Compound & Space group & Theory & Bulk modulus K [GPa] \\
\hline
ScLu$_{2}$AlO$_{6}$ & C2/m, #12 & MACE-MPA-0 (machine-learned potential) & 170 \\